6-atom Ni cluster on β-Si₃N₄(101̄0) with 4.5 NH₂ and 4.5 NH per nm², most stable isomer lying flat on the surface; r²SCAN+rVV10 (remark: the flat form isn't level); minimum Ni-Ni interatomic distance in the cluster 2.21 Å; d_min to surface N 1.98 Å; Bader charge transfer from the cluster to the support (positive when the cluster loses electrons) -0.07 e; μ_spin(cluster), Hirshfeld 4.2 μB; cluster–substrate binding energy excluding the relaxation of the detached cluster (positive = bound) 4.41 eV
amorphous phase of In-Ga-Zn-O with 1:1:2 cation stoichiometry, Zn atom (neighbours O at 1.90, 1.95 and 1.96 Å; H at 1.71 Å; nearest metal Ga at 2.85 Å; 1.71 Å from the defect) at interstitial H (charge -1; as H on metal; nearest metals Zn at 1.7 Å, Ga at 1.7 Å, Zn at 2.6 Å, Ga at 3.2 Å and In at 3.3 Å); r²SCAN (remark: such values missed their lab check; a learned potential made the glass; usually not the lowest form at this charge; includes a lasting rearrangement of the glass); ⁶⁷Zn quadrupole coupling C_Q (eQV_zz/h) -12.8 MHz; asymmetry parameter of the nuclear quadrupole interaction 0.31
protonolysis reaction Ta(CH₃)₃Cl₂(g) + N₂H₄(g) → Ta(NH₂NH)(CH₃)₃Cl(g) + HCl(g); ωB97M-V//ωB97X-D3(BJ) (remark: this method missed its lab check on transition metals' reaction enthalpies); enthalpy change from reactants to products at 298 K 11.2 kJ/mol; reaction free energy ΔG at 100 °C and 1 bar 22.5 kJ/mol; reaction free energy ΔG at 200 °C and 1 bar 24.4 kJ/mol; reaction free energy ΔG at 300 °C and 1 bar 25.9 kJ/mol; reaction free energy ΔG at 400 °C and 1 bar 27.2 kJ/mol
gas-phase dissociation SbCl2(OSiMe3) → SbCl(OSiMe3) + Cl; ωB97M-V//ωB97X-D3(BJ) (remark: not checked against measurements); bond dissociation energy at 0 K 3.52 eV
pristine Cu(110), Co atom (in C6H5CoO; bonded to 6 C, and to 4 Cu of the surface) of the adsorbed product of the step CoCp(CO)2 → Co(C5H5)(CO)* + CO*, θ = 0.93 nm⁻²; RPBE ΔSCF on r²SCAN+rVV10 geometries (remark: its lab check passed, but had no case like this; its calibration, in a metal, may not carry over; the product may have lower forms; less sure for a transition metal in a compound); EB(Co 2p3/2) (EF = 0, calibrated to one experimental line) 778.45 eV
monoclinic HfO₂ (P2₁/c), complex of Ca at the Hf position and Si at the Hf position, charge -1, spin 1/2, about C1 symmetry, nucleus: Hf with 7 O at 2.05 to 2.23 Å, 3.1 Å from the atom with the most spin; PBEsol on HSE06 geometries (remark: this charge is never the stable one; the isotropic part lacks core polarization); A_iso(¹⁷⁷Hf) -8.37 MHz; dipolar ¹⁷⁷Hf hyperfine coupling constant T (A∥ = a_iso + 2T) -0.38 MHz
amorphous phase of In-Ga-Zn-O with 1:1:4 cation stoichiometry, O atom (bonded to 2 In and 2 Zn; 2.74 Å from the defect) at interstitial H (charge -1; as H on metal; nearest metals In at 1.8 Å, In at 2.1 Å, Zn at 2.2 Å, Zn at 2.4 Å and Zn at 3.2 Å); HSE06 on r²SCAN geometries (remark: such values missed their lab check; a learned potential made the glass; usually not the lowest form at this charge; the sign means little, as η is near 1); NQCC C_Q for ¹⁷O 1.51 MHz
the gas-phase protolysis Ti(CH3O)2Cl2 + CH3OH → Ti(CH3O)3Cl + HCl; ωB97X-D3(BJ); ΔS‡ (298 K, 1 bar, singlet path, vs. separated reactants) -167.2 J/(mol K); change in zero-point energy on going from the free reactants to the singlet transition state -8.5 kJ/mol
•Si≡(Ge,O,Si) dangling bond near the interface of the HfO₂/SiO₂/Si₀.₅Ge₀.₅(001) stack with the Si₀.₅Ge₀.₅ strained to Si, 0.4 Å into the Si0.5Ge0.5 from interface 4, the lower (001) face of Si0.5Ge0.5 against SiO2, total charge -1, reaction: Si-H + H in a bond of the channel → bare Si + H2; r²SCAN (remark: one path at one site in one model; the bonds that change differ from those named; the same calculation in HSE06 missed its lab check); energy of the initial state relative to the neutral dangling bond alone, H2 in the gas and an electron at the conduction edge of Si0.5Ge0.5 -0.92 eV; energy of the transition state relative to the neutral dangling bond alone, H2 in the gas and an electron at the conduction edge of Si0.5Ge0.5 0.48 eV; energy of the final state relative to the neutral dangling bond alone, H2 in the gas and an electron at the conduction edge of Si0.5Ge0.5 -0.06 eV
α-Al2O3 (R-3c), Ge on Al's site next to Zr on Al's site, charge -1, spin 1/2, about C3 symmetry, nucleus: Al with 6 O at 1.85 to 1.98 Å, 4.75 Å from the atom with the most spin, mean of 3 alike; PBEsol on HSE06 geometries (remark: the isotropic part lacks core polarization); a_iso(²⁷Al) 7.14 MHz; ²⁷Al dipolar hyperfine coupling b (A∥ = a_iso + 2b) 0.32 MHz
SiO₂/4H-SiC(11̄00) stack, Si atom (bonded to 3 O at 1.66 to 1.71 Å and 1 Si at 2.48 Å; 1.3 Å from the defect's centre; 5.4 Å into the amorphous SiO2 from the interface) at an O vacancy (charge 0; 5.4 Å into the amorphous SiO2 from the interface) in a stack; r²SCAN ΔSCF on HSE06 geometries (remark: atoms' shifts narrowly missed their lab check; one small model of the interface; the frozen core made Si's shifts 12% too large in test molecules; includes this model's interface dipole); Si 2p CLS vs. the mean BE inside defect-free 4H-SiC 2.48 eV
dissociation of adsorbed SiH₃Cl into adsorbed SiH₃ and adsorbed Cl on Ni-terminated δ-Ni₂Si(100), axes ordered b < a < c, at a CO precoverage of 5.7 nm⁻², A = 1.05 nm²; RPBE//rev-vdW-DF2 (remark: the barrier may be too high, as the path starts above the reactants' lowest state; the layer rearranges into a higher form than its reference, and a lower one may exist; no saddle was found on the path); maximum energy along the proposed reaction path, relative to the gas-phase reactant 0.79 eV; coverage-induced shift of the proposed path's energy maximum (vs. clean surface, gas-phase reference) 1.19 eV
Cu diffusion along the coincidence interface of Ru(0001) with two sheets of graphene, graphene strained by -1% and -1% to fit a 13:16 surface-cell match at 13.9° rotation; r²SCAN+rVV10 (remark: the same calculation in r2SCAN missed its lab check; an idealized interface); sum of migration energy along [21̄1̄0] and any defect formation energy 3.20 eV; sum of migration energy along [011̄0] and any defect formation energy 3.20 eV; change in diffusion activation energy from bulk to boundary (direction of lowest activation energy) -1.76 eV; activation enthalpy of s·δ·Dgb relative to volume diffusion, lowest-energy direction -2.76 eV
dried amorphous SiO2, with strained, exposed Si and 1.4 free OH per nm², Si atom (bonded to 2 H and 2 N) of intact adsorbed SiH2(NHtBu)2, coverage 0.69 per nm²; PBEsol ΔSCF on r²SCAN+rVV10 geometries (remark: not checked against measurements; one small patch, and a learned potential made the glass; the surface is metastable, as it has a lower form); core-level Si 2p3/2 binding-energy shift (relative to Si bonded to 2 H and 2 N in gaseous SiH2(NHtBu)2) 1.48 eV
wurtzite AlN (P63mc), Ge on Al's site next to Sc on Al's site, charge 0, spin 1/2, about C1 symmetry, nucleus: N with 3 Al at 1.88 to 1.91 Å and 1 Ge at 1.93 Å, 1.93 Å from the atom with the most spin; HSE06 (remark: this charge is never the stable one); ¹⁴N isotropic hyperfine coupling constant 43.8 MHz; dipolar hyperfine coupling T of ¹⁴N (A∥ = A_iso + 2T) 3.47 MHz; ¹⁴N NQCC 1.71 MHz; nuclear quadrupole coupling asymmetry η 0.25; ∫(ρ↑ − ρ↓) dV over the atom's Voronoi cell 0.086 electrons; net s-electron spin within the atom's projector augmented-wave sphere 0.014 electrons
4H-SiC(0001), with one H on each top Si atom, F atom (in HF, which has no bond to the surface; bonded to H; donating an H bond to F) of reacted F2 (split into F (on Si) and HF (with H from the slab, with no bond to the surface)), coverage 1.02 per nm²; PBEsol ΔSCF on r²SCAN+rVV10 geometries (remark: not checked against measurements; other products may be lower); F 1s binding energy minus that of F bonded to F in gaseous F₂ -5.40 eV
(001)-oriented silicon with a clean 2×1 surface, reaction AlCl3(g) → AlCl2* + Cl* (dissociative adsorption; the two halves go to the two atoms of one dimer) at whichever two nearby dimer atoms give the lowest path (bare Si and bare Si), simulation cell of area 2.36 nm²; r²SCAN+rVV10 (remark: this method missed its lab check on barriers; the saddle may be that of another motion); transition-state energy above the adsorbed reactants 0.24 eV; TS energy relative to isolated reactants -1.93 eV; reverse activation energy 0.03 eV
gaseous SeO2(OH)2, name: dihydroxodioxoselenium; binary-encounter-Bethe (BEB) theory on Hartree-Fock orbitals with an ωB97M-V threshold (remark: this method missed its lab check); σ_max (total electron-impact ionization) 8.33 Å²
S diffusion along the Σ7 (21-30)[0001] symmetric tilt grain boundary in hcp Ru; r²SCAN (remark: this method missed its lab check; may depend on the cell's width); activation energy for migration of the S interstitial or interstitialcy along [45̄10] 3.16 eV
aqueous Si-Ge scission with HF as the etching species (Si(GeH₃)(OH)F-GeH₃ cluster for SiGe), 3 extra explicit H2O, [etchant] = 1 M, associative pathway; ωB97M-V/SMD//B3LYP-D4 (remark: this method missed its lab check; the change with temperature is unreliable; ωB97M-V's barriers for Ge and SiGe are far above those from measured etch rates); Δ‡G at 80 °C (greatest increase from the reactants or any preceding local minimum) 66.2 kJ/mol; per-bond log10 TST rate (rate in s⁻¹) for 1 M etchant at T = 80 °C 3.1
3-atom Nb nanocluster on a single-layer 1T-PtSe₂ nanosheet; r²SCAN+rVV10 (remark: this method missed its lab check; reactions weren't searched for, so a lower one may exist); energy difference E(surface bonds broken) − E(lowest intact form) -7.36 eV
the reaction Si3H8* → SiH3SiHSiH3* + H* on Ru/Si-terminated CsCl-type RuSi(110) precovered with 3.1 PF3 per nm², 0.97 nm² cell; harmonic transition-state theory on optB88-vdW//rev-vdW-DF2 (remark: the same calculation in rev-vdW-DF2 missed its lab check on clean surfaces' barriers); base-10 logarithm of the reaction probability per incident gas molecule at 300 °C, if not blocked by the layer 0.0
pristine Al(111), F atom (in F3S, which has no bond to the surface; bonded to S; F-S 1.58 Å; one of 2 alike) of reacted SF6 (split into F3S (with no bond to the surface) and 3 × F (on Al)), θ = 0.91 nm⁻²; r²SCAN on r²SCAN+rVV10 geometries (remark: other products may be lower; a charge-transfer final state, so the main line may lie higher); final-state Bader charge of F, including the core-hole charge 0.00 e; increase in the adsorbate's Bader electron population with the core hole (an overestimate of the charge transfer) 0.81
amorphous phase of In-Ga-Zn-O with 2:1:2 cation stoichiometry, O atom (bonded to 1 In and 2 Ga; 3.56 Å from the defect) at interstitial H (charge -1; as H on metal; nearest metals Ga at 1.7 Å, In at 1.8 Å, Zn at 3.0 Å, In at 3.0 Å and Zn at 3.1 Å); HSE06 on r²SCAN geometries (remark: such values missed their lab check; a learned potential made the glass; usually not the lowest form at this charge; includes a lasting rearrangement of the glass); NQCC C_Q for ¹⁷O 5.63 MHz